Task: estimate the a collision-limit estimate on r²SCAN-D4//PBE0-D3(BJ) result for the gas-phase reaction [Y(SiH3)3]2 → 2 Y(SiH3)3 (remark: not checked against measurements).
Answer: log₁₀ of the upper-bound high-pressure-limit rate coefficient in s⁻¹ at 200 °C -17.1, log₁₀ of the upper-bound high-pressure-limit rate coefficient in s⁻¹ at 300 °C -10.2 and log₁₀ of the upper-bound high-pressure-limit rate coefficient in s⁻¹ at 400 °C -5.3

Q: What does a collision-limit estimate on ωB97M-V//PBE0-D3(BJ) give for the gas-phase reaction Zr(CF3)(NMe2)3 → Zr(CF3)(NMe2)2 + NMe2 (remark: not checked against measurements; a species has a lower, rearranged form)?
A: The log₁₀ of the upper-bound high-pressure-limit rate coefficient in s⁻¹ at 200 °C is -21.6, the log₁₀ of the upper-bound high-pressure-limit rate coefficient in s⁻¹ at 300 °C is -14.3 and the log₁₀ of the upper-bound high-pressure-limit rate coefficient in s⁻¹ at 400 °C is -9.2.

Q: What does a collision-limit estimate on PBE0-D3(BJ) give for the gas-phase reaction Rh(CO)3(NO) → Rh(CO)3 + NO (remark: not checked against measurements)?
A: The log₁₀ of the upper-bound high-pressure-limit rate coefficient in s⁻¹ at 200 °C is 3.4, the log₁₀ of the upper-bound high-pressure-limit rate coefficient in s⁻¹ at 300 °C is 6.1 and the log₁₀ of the upper-bound high-pressure-limit rate coefficient in s⁻¹ at 400 °C is 8.1.

Task: estimate the a collision-limit estimate on PBE0-D3(BJ) result for the gas-phase reaction [Zn(SiH3)2]2 → 2 Zn(SiH3)2 (remark: not checked against measurements).
Answer: log₁₀ of the upper-bound high-pressure-limit rate coefficient in s⁻¹ at 200 °C 12.2 and log₁₀ of the upper-bound high-pressure-limit rate coefficient in s⁻¹ at 300 °C 13.0

Task: estimate the a collision-limit estimate on ωB97M-V//PBE0-D3(BJ) result for the gas-phase reaction Ru(CO)4(N2) → Ru(CO)3(N2) + CO (remark: not checked against measurements).
Answer: log₁₀ of the upper-bound high-pressure-limit rate coefficient in s⁻¹ at 200 °C 6.5, log₁₀ of the upper-bound high-pressure-limit rate coefficient in s⁻¹ at 300 °C 8.5 and log₁₀ of the upper-bound high-pressure-limit rate coefficient in s⁻¹ at 400 °C 10.0

Q: What does a collision-limit estimate on ωB97M(2)//PBE0-D3(BJ) give for the gas-phase reaction Pt(iPr-amd)2 → Pt(iPr-amd) + iPr-amd (iPr-amd: N,N'-diisopropylacetamidinato) (remark: not checked against measurements)?
A: The log₁₀ of the upper-bound high-pressure-limit rate coefficient in s⁻¹ at 200 °C is -29.1, the log₁₀ of the upper-bound high-pressure-limit rate coefficient in s⁻¹ at 300 °C is -20.1 and the log₁₀ of the upper-bound high-pressure-limit rate coefficient in s⁻¹ at 400 °C is -13.8.

Q: What does a collision-limit estimate on ωB97M-V//PBE0-D3(BJ) give for the gas-phase reaction IrCp(chd) → Ir(chd) + Cp (chd: 1,3-cyclohexadiene) (remark: not checked against measurements)?
A: The log₁₀ of the upper-bound high-pressure-limit rate coefficient in s⁻¹ at 200 °C is -37.7, the log₁₀ of the upper-bound high-pressure-limit rate coefficient in s⁻¹ at 300 °C is -27.4 and the log₁₀ of the upper-bound high-pressure-limit rate coefficient in s⁻¹ at 400 °C is -20.2.

Task: estimate the a collision-limit estimate on r²SCAN-D4//PBE0-D3(BJ) result for the gas-phase reaction InHF2 → InHF + F (remark: not checked against measurements).
Answer: log₁₀ of the upper-bound high-pressure-limit rate coefficient in s⁻¹ at 200 °C -33.5, log₁₀ of the upper-bound high-pressure-limit rate coefficient in s⁻¹ at 300 °C -24.7 and log₁₀ of the upper-bound high-pressure-limit rate coefficient in s⁻¹ at 400 °C -18.5

Task: estimate the a collision-limit estimate on ωB97M-V//PBE0-D3(BJ) result for the gas-phase reaction In(iPrCp) → In + iPrCp (remark: not checked against measurements; spin-orbit coupling is treated only roughly).
Answer: log₁₀ of the upper-bound high-pressure-limit rate coefficient in s⁻¹ at 200 °C -15.9, log₁₀ of the upper-bound high-pressure-limit rate coefficient in s⁻¹ at 300 °C -10.2 and log₁₀ of the upper-bound high-pressure-limit rate coefficient in s⁻¹ at 400 °C -6.2

Q: What does a collision-limit estimate on ωB97M-V//PBE0-D3(BJ) give for the gas-phase reaction Bi(OtBu)3 → Bi(OtBu)2 + OtBu (remark: not checked against measurements)?
A: The log₁₀ of the upper-bound high-pressure-limit rate coefficient in s⁻¹ at 200 °C is -9.6, the log₁₀ of the upper-bound high-pressure-limit rate coefficient in s⁻¹ at 300 °C is -4.3 and the log₁₀ of the upper-bound high-pressure-limit rate coefficient in s⁻¹ at 400 °C is -0.6.

Task: estimate the a collision-limit estimate on r²SCAN-D4//PBE0-D3(BJ) result for the gas-phase reaction PMe2(SMe) → PMe2 + SMe (remark: not checked against measurements).
Answer: log₁₀ of the upper-bound high-pressure-limit rate coefficient in s⁻¹ at 200 °C -10.7, log₁₀ of the upper-bound high-pressure-limit rate coefficient in s⁻¹ at 300 °C -5.6 and log₁₀ of the upper-bound high-pressure-limit rate coefficient in s⁻¹ at 400 °C -2.0

Q: What does a collision-limit estimate on ωB97M-V//PBE0-D3(BJ) give for the gas-phase reaction Pd(OAc)2 → Pd(OAc) + OAc (remark: not checked against measurements)?
A: The log₁₀ of the upper-bound high-pressure-limit rate coefficient in s⁻¹ at 200 °C is -15.7, the log₁₀ of the upper-bound high-pressure-limit rate coefficient in s⁻¹ at 300 °C is -9.3 and the log₁₀ of the upper-bound high-pressure-limit rate coefficient in s⁻¹ at 400 °C is -4.8.

Q: What does a collision-limit estimate on PBE0-D3(BJ) give for the gas-phase reaction AuCl(thf) → AuCl + THF (thf: tetrahydrofuran) (remark: not checked against measurements)?
A: The log₁₀ of the upper-bound high-pressure-limit rate coefficient in s⁻¹ at 200 °C is 3.1, the log₁₀ of the upper-bound high-pressure-limit rate coefficient in s⁻¹ at 300 °C is 5.7 and the log₁₀ of the upper-bound high-pressure-limit rate coefficient in s⁻¹ at 400 °C is 7.5.

Q: What does a collision-limit estimate on ωB97M(2)//PBE0-D3(BJ) give for the gas-phase reaction PH2Me → PH2 + Me (remark: not checked against measurements)?
A: The log₁₀ of the upper-bound high-pressure-limit rate coefficient in s⁻¹ at 200 °C is -15.7, the log₁₀ of the upper-bound high-pressure-limit rate coefficient in s⁻¹ at 300 °C is -9.9 and the log₁₀ of the upper-bound high-pressure-limit rate coefficient in s⁻¹ at 400 °C is -5.7.

Task: estimate the a collision-limit estimate on r²SCAN-D4//PBE0-D3(BJ) result for the gas-phase reaction Fe(CO)4(N2) → Fe(CO)3(N2) + CO (remark: not checked against measurements; a ground state's spin is unsure).
Answer: log₁₀ of the upper-bound high-pressure-limit rate coefficient in s⁻¹ at 200 °C 3.4, log₁₀ of the upper-bound high-pressure-limit rate coefficient in s⁻¹ at 300 °C 6.3 and log₁₀ of the upper-bound high-pressure-limit rate coefficient in s⁻¹ at 400 °C 8.2

Q: What does a collision-limit estimate on ωB97M-V//PBE0-D3(BJ) give for the gas-phase reaction Mn(iPr-fmd)2 → Mn(iPr-fmd) + iPr-fmd (iPr-fmd: N,N'-diisopropylformamidinato) (remark: not checked against measurements)?
A: The log₁₀ of the upper-bound high-pressure-limit rate coefficient in s⁻¹ at 200 °C is -23.8, the log₁₀ of the upper-bound high-pressure-limit rate coefficient in s⁻¹ at 300 °C is -15.9 and the log₁₀ of the upper-bound high-pressure-limit rate coefficient in s⁻¹ at 400 °C is -10.4.

Task: estimate the a collision-limit estimate on PBE0-D3(BJ) result for the gas-phase reaction Ti(OtBu)4 → Ti(OtBu)3 + OtBu (remark: not checked against measurements).
Answer: log₁₀ of the upper-bound high-pressure-limit rate coefficient in s⁻¹ at 200 °C -21.4, log₁₀ of the upper-bound high-pressure-limit rate coefficient in s⁻¹ at 300 °C -13.7 and log₁₀ of the upper-bound high-pressure-limit rate coefficient in s⁻¹ at 400 °C -8.3

Q: What does a collision-limit estimate on r²SCAN-D4//PBE0-D3(BJ) give for the gas-phase reaction BiH2(NEt2) → BiH2 + NEt2 (remark: not checked against measurements)?
A: The log₁₀ of the upper-bound high-pressure-limit rate coefficient in s⁻¹ at 200 °C is 3.6, the log₁₀ of the upper-bound high-pressure-limit rate coefficient in s⁻¹ at 300 °C is 6.1 and the log₁₀ of the upper-bound high-pressure-limit rate coefficient in s⁻¹ at 400 °C is 7.9.

Q: What does a collision-limit estimate on ωB97M(2)//PBE0-D3(BJ) give for the gas-phase reaction [Sc(iBu)3]2 → 2 Sc(iBu)3 (remark: not checked against measurements)?
A: The log₁₀ of the upper-bound high-pressure-limit rate coefficient in s⁻¹ at 200 °C is -0.4, the log₁₀ of the upper-bound high-pressure-limit rate coefficient in s⁻¹ at 300 °C is 3.4 and the log₁₀ of the upper-bound high-pressure-limit rate coefficient in s⁻¹ at 400 °C is 6.1.

Q: What does a collision-limit estimate on ωB97M(2)//PBE0-D3(BJ) give for the gas-phase reaction SiMe3(NC4H8) → SiMe2(NC4H8) + Me (NC4H8: pyrrolidino) (remark: not checked against measurements)?
A: The log₁₀ of the upper-bound high-pressure-limit rate coefficient in s⁻¹ at 200 °C is -23.9, the log₁₀ of the upper-bound high-pressure-limit rate coefficient in s⁻¹ at 300 °C is -16.5 and the log₁₀ of the upper-bound high-pressure-limit rate coefficient in s⁻¹ at 400 °C is -11.3.

Task: estimate the a collision-limit estimate on CCSD(T)//PBE0-D3(BJ) result for the gas-phase reaction [WOCl4]2 → 2 WOCl4 (remark: not checked against measurements; at the collision or kT/h limit).
Answer: log₁₀ of the upper-bound high-pressure-limit rate coefficient in s⁻¹ at 200 °C 13.0

Task: estimate the a collision-limit estimate on ωB97M(2)//PBE0-D3(BJ) result for the gas-phase reaction Cr(CO)3 → Cr(CO)2 + CO (remark: not checked against measurements; a ground state's spin is unsure).
Answer: log₁₀ of the upper-bound high-pressure-limit rate coefficient in s⁻¹ at 200 °C 0.7, log₁₀ of the upper-bound high-pressure-limit rate coefficient in s⁻¹ at 300 °C 3.5 and log₁₀ of the upper-bound high-pressure-limit rate coefficient in s⁻¹ at 400 °C 5.4

Q: What does a collision-limit estimate on PBE0-D3(BJ) give for the gas-phase reaction ZnHI → ZnI + H (remark: not checked against measurements)?
A: The log₁₀ of the upper-bound high-pressure-limit rate coefficient in s⁻¹ at 200 °C is -17.1, the log₁₀ of the upper-bound high-pressure-limit rate coefficient in s⁻¹ at 300 °C is -11.2 and the log₁₀ of the upper-bound high-pressure-limit rate coefficient in s⁻¹ at 400 °C is -7.1.

Q: What does a collision-limit estimate on ωB97M-V//PBE0-D3(BJ) give for the gas-phase reaction HfPh(NMe2)3 → Hf(NMe2)3 + Ph (remark: not checked against measurements)?
A: The log₁₀ of the upper-bound high-pressure-limit rate coefficient in s⁻¹ at 200 °C is -23.7, the log₁₀ of the upper-bound high-pressure-limit rate coefficient in s⁻¹ at 300 °C is -16.2 and the log₁₀ of the upper-bound high-pressure-limit rate coefficient in s⁻¹ at 400 °C is -10.9.